Calculated properties

Calculations on MgCdTe2 in R3m with DFT-HSE06 yield a calculated energy band gap of 2.1 eV. Calculations on the Ca2AuO2Br (11-20) surface in R-3m (5.7 Å thick) with DFT-PBEsol yield a surface energy σ of 0.7 J m-2. With WC, we obtain for the V3Ru4Zn (11-20) surface in R-3m (10.5 Å thick) an average DOS within approximately ±0.2 eV of the Fermi level of 0.760 states/eV per atom. With DFT-HSE06, we obtain for a P dopant on a Bi site (P_Bi) in Ba5Sn2Bi in Fmmm (1 out of 4) (remark: doubtful: it includes the strain energy of another functional's geometry) an energy of substitution of 0.8 eV. With DFT-HSE06, we obtain for BaMnP in P4/nmm a net magnetic moment μ of 0.7 μ_B/atom. With MS-PBEl, we obtain for RhCo3 in P63/mmc (remark: doubtful: it includes the strain energy of another functional's geometry) a ΔHf of 0.0 eV atom⁻¹. Calculations on a neutral C vacancy (Vac_C) (site 1 of 3) in VTi3C3N in R3m (pure-element reservoirs, 32-atom supercell) with DFT-PBEsol yield a defect formation enthalpy ΔHf of 1.0 eV. Calculations on a neutral As vacancy (V_As) in HfRhAs in Pnma (24-atom supercell) with DFT-r2SCAN yield a mean radial shift ⟨Δr⟩ of the defect's first neighbours (negative if inward) of -0.148 Å and a displacement d_max of the most displaced host atom of 0.258 Å. With DFT-HSE06, we obtain for the KInTe2 (100) surface in I4/mcm (8.6 Å thick) a calculated direct band gap of 2.406 eV. Calculations on a neutral Ga-on-Li antisite in LiIrGa2 in Fm-3m (32-atom cell) with DFT-r2SCAN yield an average DOS within approximately ±0.4 eV of the Fermi level of 0.381 states/eV per atom. With DFT-PBEsol, we obtain for NiPdSi in P-62m an average DOS within approximately ±0.4 eV of the Fermi level of 0.364 states/eV per atom, a shear modulus (VRH average) of 43.33 GPa, an elastic stiffness constant C11 of 270.9 GPa, an elastic stiffness constant C12 of 218.9 GPa, an elastic stiffness constant C13 of 183.6 GPa and an elastic stiffness constant C33 of 183.9 GPa. Calculations on In2Au6SnSb in Pmm2 with DFT-r2SCAN yield a Sb–neighbour distance averaged over the 8 closest atoms of 2.986 Å. Calculations on the (101) surface of Ca4InSb in P4/mmm (8.6 Å film) with DFT-HSE06 yield a calculated direct band gap of 0.461 eV. Calculations on W3SeS4Te in Cm with r²SCAN+D3(BJ) yield a ΔHf of -0.8 eV atom⁻¹. With DFT-PBEsol, we obtain for HfTi3C2 in P-3m1 an elastic stiffness constant C33 of 250.5 GPa, an elastic stiffness constant C44 of 22.16 GPa and a Poisson's ratio (Voigt–Reuss–Hill average) of 0.313. Calculations on Mg3Y3Pt2Al in P31m with HLE17 yield an average DOS within approximately ±0.4 eV of the Fermi level of 0.728 states/eV per atom.